Simulation summary

[r2SCAN ΔSCF on r2SCAN+rVV10 geometries] hydroxylated (0001) slab of wurtzite ZnO (bridging OH: 5.6 nm⁻²), F atom (in ClF2; bonded to Cl; accepting an H bond from O) of reacted ClF3 (split into ClF2 (on O and Zn) and F (on Zn)), adsorbed at a surface density of 0.92 × 10¹⁴ per cm² (remark: its lab check passed, but had no case like this; the slab has an unscreened polarization field; the slab's own field lowers the top's lines by roughly 0.2 eV against the substrate's; other products may be lower; less sure, as electrons probably drifted into a level that the hole pulls down): BE(F 1s) relative to E_vac of the surface prior to adsorption (single-line experimental calibration) = 688.04 eV
[r2SCAN] monoclinic Ga2O3, Na-for-Ga substitution, 6-fold O-coordinated Ga site, mean distance 2.00 Å, total magnetic moment 0 μB for q = 0 and 1 μB for q = -1 (remark: the spin is unsure; one vibration describes it poorly; the host also self-traps holes; from an extrapolated curve; such barriers missed their lab check, and real ones can be far lower): classical hole capture barrier at charge -1 from the configuration coordinate diagram = 0.10 eV
[rev-vdW-DF2] the reaction TiCl4* → TiCl3* + Cl* on Al-terminated Al3Ti(110) precovered with 17.1 H per nm², 1.4 nm² cell (remark: this method missed its lab check on clean surfaces' barriers; the search may have missed a lower arrangement of the layer; it binds differently on the clean surface): ΔE_TS relative to the clean surface (gas-phase reference for both) = 0.64 eV
[ωB97X-D3(BJ)] reactant complex of the gas-phase ligand exchange Rh(MeCp)(chd) + AlCl3 → Rh(chd)Cl + Al(MeCp)Cl2, singlet; chd: 1,3-cyclohexadiene: d(Rh–C) for the bond broken by the reaction = 2.23 Å, MBO of the Rh–C bond that breaks in the reaction = 1.58, d(Al–Cl) for the bond broken by the reaction = 2.11 Å, MBO of the Al–Cl bond that breaks in the reaction = 1.15, distance between the Rh and Cl atoms that become bonded in the reaction = 5.14 Å, Mayer bond order of the Rh–Cl bond formed in the reaction = 0.00
[PBE0-D3(BJ)//ωB97X-D3(BJ)] reactant complex (RC) for the ligand-exchange reaction SnH3Cl + BH3 → SnH4 + BH2Cl in the gas phase, 2S+1 = 1 (remark: not checked against measurements): enthalpy at 298 K with respect to the infinitely separated reactants = -77.2 kJ/mol
[RPBE//rev-vdW-DF2] N adatom on Al/Co-terminated CoAl(110) with 6.6 AlCl per nm² preadsorbed, 0.91 nm² surface supercell (remark: the same calculation in rev-vdW-DF2 missed its lab check on clean surfaces): formation energy (reference species: NH3(g), H2(g)) = 1.08 eV, E_ads − E_ads(clean surface), positive if weaker = 0.46 eV
[r2SCAN] amorphous mixed oxide of indium, gallium and zinc in the atomic proportions 2:1:2, Ga atom (bonded to 4 O; 3.55 Å from the defect) at an O vacancy (charge +2; the missing O was bonded to 2 In and 1 Zn; nearest metals In at 2.2 Å, In at 2.3 Å, Zn at 2.5 Å, Zn at 2.9 Å and Ga at 3.5 Å) (remark: such values missed their lab check; a learned potential made the glass): ⁷¹Ga QCC (C_Q) = -19.0 MHz, asymmetry parameter η of the electric field gradient tensor = 0.86
[r2SCAN+rVV10//rev-vdW-DF2] reaction Cu(acac)2(g) + 2/3 CH3CH(CH3)OH(g) → Cu(s) + 2 CH3C(CH3)O(g) + 2 CH2CO(g) + C2H2(g) + 2/3 H2O(g), acac: acetylacetonate (remark: this method missed its lab check, putting depositions too far uphill): ΔE_elec of reaction = 5.29 eV, ΔG_rxn (200 °C, each gas at 1 bar) = 1.56 eV, ΔG_rxn (300 °C, each gas at 1 bar) = 0.87 eV, ΔG_rxn (400 °C, each gas at 1 bar) = 0.18 eV
[HISS] monoclinic HfO2, pair made of a Ta-for-Hf substitution and a H interstitial defect, N↑ − N↓ equivalent to 0 μB at q = +2 and 1 μB at q = +1, higher-lying local minimum at q = +1 (remark: one charge is never the lowest (negative U); the pair isn't bound at some charges; the host also self-traps holes; such values missed their lab check): emission FWHM at 0 K for hole capture in charge state +1 = 0.59 eV
[r2SCAN+rVV10] MoS2 (N = 6) in the AbA–CaC–BcB–CaC–AbA–BcB stacking order, anion positions in capital letters, lowest atomic plane first (remark: not checked against measurements): difference in mean electrostatic potential at the atomic sites (layer 2 minus layer 1, counted from the bottom) = 62.3 mV, interlayer electron transfer from layer 1 up to layer 2 = -1.78 ×10¹² cm⁻², difference in mean electrostatic potential at the atomic sites (layer 3 minus layer 2, counted from the bottom) = 55.7 mV, interlayer electron transfer from layer 2 up to layer 3 = -1.79 ×10¹² cm⁻², difference in mean electrostatic potential at the atomic sites (layer 4 minus layer 3, counted from the bottom) = -55.5 mV, interlayer electron transfer from layer 3 up to layer 4 = 1.79 ×10¹² cm⁻²
[ωB97M-V with measured sublimation enthalpies and rev-vdW-DF2's formation energy of the solid] the reaction 3 Ni(iPr-amd)2(g) + AlCl3(g) + 3/2 H2(g) → Ni3Al(s) + 3 HiPr-amd(g) + 3 CH3CHCH2(g) + 3 CH3CCH(g) + 3 CH3CN(g) + 3 HCl(g) + 3 NH3(g), HiPr-amd: N,N'-diisopropylacetamidine, iPr-amd: N,N'-diisopropylacetamidinate (remark: this method missed its lab check): heat of reaction at 298 K (ΔH) = 7.88 eV
[r2SCAN] P substituting for Ni at the coincidence interface of Si-terminated NiSi2(111) with O-terminated α-quartz SiO2(0001), substitutional solute on the Ni sublattice at 2.3 Å from the interfacial plane, 0.88 nm² per solute, 7:4 supercell matching, rotation 19.1°, in-plane strain in SiO2 of 2.4% and 2.4% (remark: not checked against measurements; an idealized interface, with no sites tried inside the SiO2; the partner has distorted; may depend strongly on the coverage): E_seg vs. substitutional solute in bulk NiSi2 (E_seg < 0: segregation favored) = -0.99 eV
[r2SCAN] amorphous In2O3 (a-In2O3), In atom (with a share of the trapped electrons; neighbours O at 2.06, 2.14, 2.15, 2.24 and 2.28 Å; nearest metal In at 3.04 Å; 2.02 Å from the defect) at an O vacancy (charge 0; the missing O was bonded to 4 In; nearest metals In at 1.9 Å, In at 2.0 Å, In at 2.4 Å, In at 2.5 Å and In at 3.6 Å) (remark: such values missed their lab check, which had only other elements; a learned potential made the glass; it may ionize in a larger cell): C_Q(¹¹⁵In) = -177 MHz, asymmetry parameter η of the electric field gradient tensor = 0.55
[r2SCAN] Sn diffusion along the Σ11 symmetric tilt grain boundary of fcc Rh with boundary plane (113) and tilt axis [1-10] (remark: this method missed its lab check): activation energy for diffusion along [1-10] (including any defect formation energy) = 2.32 eV, activation energy for diffusion along [33-2] (including any defect formation energy) = 3.10 eV, activation energy in the easiest direction minus the bulk value = -1.10 eV, activation energy in the easiest direction minus the bulk value, plus the segregation energy = -1.39 eV
[B3LYP-D4/C-PCM] second saddle point along the reaction coordinate for Si–N cleavage by HF2⁻ in water (SiCN modeled as a SiF3-NHSi(CH3)3 cluster), 3 further explicit waters, etchant at 1 mol/L, associative path; at this point: 2 H transfers: Si(central)–N(leaving) bond length = 1.770 Å, magnitude of the imaginary vibrational frequency = 898 cm⁻¹
[r2SCAN-D4//ωB97X-D3(BJ)] gaseous BMe2(AsH3), name: (arsine)dimethylboron (remark: not checked against measurements; the neutral has a lower form; this method's vertical and adiabatic electronic energies are in an impossible order, so at least one is poor): adiabatic electron affinity including structural rearrangement of the anion = 3.22 eV
[RPBE on r2SCAN geometries] NbSi2 in P6_222, vacancy-assisted vanadium migration, substituting for Nb, as a complex with a vacant Nb site (remark: not checked against measurements): impurity–vacancy binding energy (positive if attractive) = 0.08 eV
[PBEsol ΔSCF on r2SCAN+rVV10 geometries] CH3/Si(111) (1 ML, atop), N atom (in N2O; bonded to N, and to C of the surface) of reacted N2O (turned into CH3N2O (with CH3 from the slab, on Si)), adsorbed at a surface density of 0.87 × 10¹⁴ per cm² (remark: not checked against measurements; other products may be lower; less sure, as electrons probably drifted into a level that the hole pulls down): N 1s BE shift (reference: N attached to N in N2O vapor) = -5.00 eV
[r2SCAN] hexagonal La2O3, pair made of a Hf-for-La substitution and a N-for-O substitution, most stable geometry for each charge state (remark: the supercell may bias an open shell's anisotropy; not checked against measurements): min eig(P_ij), elastic dipole tensor, q = +3, E_F − E_VBM = 0 (positive for expansion) = -1.2 eV, intermediate principal value of the elastic dipole tensor (positive = expansive) for charge state +3, Fermi level at the VBM = 0.4 eV, most positive principal value of the elastic dipole tensor for charge state +3, Fermi level pinned at the VBM (positive for an expansive defect) = 4.9 eV
[PBE0-D3(BJ)/SMD//B3LYP-D4] Si–O bond cleavage in Si(OH)2F-OSiH3 (a cluster model of SiO2) by H3PO4 in aqueous solution, no extra explicit H2O, [etchant] = 1 M, associative mechanism (remark: this method missed its lab check): ΔG_RC relative to isolated reactants (T = 25 °C) = 7.7 kJ/mol, free energy of the Si–O bond-forming transition state TS1 relative to the isolated reactants at 25 °C = 38.9 kJ/mol, ΔG of the first intermediate (adduct) vs. separated reactants at 25 °C = 32.3 kJ/mol, ΔG of TS2 vs. separated reactants (H transfer, 25 °C) = 56.4 kJ/mol, G_rel of intermediate 2 (adduct, 25 °C, reference: reactants at infinite separation) = 54.7 kJ/mol, ΔG(separated reactants → Si-O cleavage TS3) at 25 °C = 56.2 kJ/mol
[r2SCAN+rVV10] Janus monolayer PbSnSe2 of SnS type with Sn–Se in the top sublayer and Pb–Se in the bottom sublayer, concerted switching of the whole cell at fixed lattice vectors, s the path length through all atomic coordinates (remark: not checked against measurements): metal off-centering along the armchair direction at s = 0.52 Å = -0.16 Å, metal off-centering along the armchair direction at s = 0.58 Å = -0.20 Å, metal off-centering along the armchair direction at s = 0.63 Å = -0.22 Å
[ωB97M-V//r2SCAN+rVV10] β-ZrF4(100) with one added ZrF4 unit, reaction ZrI* + F* + HI(g) → ZrI2* + HF(g) at the added Zr atom (originally bonded to 6 F), surface unit cell of 1.54 nm² (remark: not checked against measurements): energy of reaction for ligand uptake = 0.42 eV
[binary-encounter-Bethe (BEB) theory on G0W0 levels//ωB97X-D3(BJ)] gaseous SH(NMe2), name: (dimethylamido)hydridosulfur (remark: not checked against measurements): position of the maximum in the electron ionisation cross-section = 70 eV
[r2SCAN+rVV10//rev-vdW-DF2] WOF4 adsorbed on the F-precovered (14.5 nm⁻²), Si-terminated (112) surface of tetragonal WSi2, 1.24 nm² surface supercell (remark: the same calculation in rev-vdW-DF2 missed its lab check on clean surfaces; the surface itself rearranges; the layer has a lower arrangement that the search missed; may include a further rebuilding of the surface; it binds differently on the clean surface): E_ads − E_ads(clean surface), positive if weaker = -0.11 eV